* Ag4Pd2Ti (C2/m), at 5 GPa: WC mean density of states in a window of roughly ±0.2 eV centred on EF 0.470 states/eV per atom
* NiAlF6 (R-3): GGA-PBEsol mean density of states in a window of roughly ±0.2 eV centred on EF 0.627 states/eV per atom, spin polarisation in the vicinity of the Fermi level 99.79 %, largest atomic spin magnetic moment 0.787 μ_B
* TiSSe (Cm): BEEF-vdW mean density of states in a window of roughly ±0.2 eV centred on EF 0.505 states/eV per atom
* Al2O6PbSn (P4/mmm): mBEEF mean density of states in a window of roughly ±0.2 eV centred on EF 0.186 states/eV per atom
* Co4Pd3Ru (Cm): HSE mean density of states in a window of roughly ±0.2 eV centred on EF 0.324 states/eV per atom, spin polarisation in the vicinity of the Fermi level -34.26 %, largest atomic spin magnetic moment 2.337 μ_B
* Ni3Sn (Fm-3m), at 8 GPa: HSE mean density of states in a window of roughly ±0.2 eV centred on EF 0.412 states/eV per atom, mean carrier speed at the Fermi energy 7.967 10⁵ m/s
* S4SnW (Cm): HSE mean density of states in a window of roughly ±0.2 eV centred on EF 0.207 states/eV per atom
* CFe4Ga4 (I4/mmm): GGA-PBEsol mean density of states in a window of roughly ±0.2 eV centred on EF 1.014 states/eV per atom, spin polarisation in the vicinity of the Fermi level -52.61 %, largest atomic spin magnetic moment 1.631 μ_B